Simulation summary

formula	system	method	mean Bader charge of Zr [e]	mean Bader charge of O [e]
polar orthorhombic (Pca21) ZrO2	(101) film at -3% biaxial strain	r2SCAN+rVV10	2.68	-1.34